compound	case	method	remark	result
polar orthorhombic (Pca21) HfO2 with Al on 6.25% of the cation sites and compensating vacancies on 1.56% of the O sites	(001) film at -1% biaxial strain, one quasi-random Hf30Al2O63 cell	GGA-PBEsol	not checked against measurements	cell length a 5.167 Å; lattice parameter b 4.948 Å; lattice parameter c 5.062 Å
strontium- and hafnium-codoped wurtzite AlN, with 25% and 25% of cation sites occupied, respectively	zero external stress, random alloy modelled by one Al24Sr12Hf12N48 SQS	HSE06	not checked against measurements	cell length a 3.457 Å; lattice parameter c 5.270 Å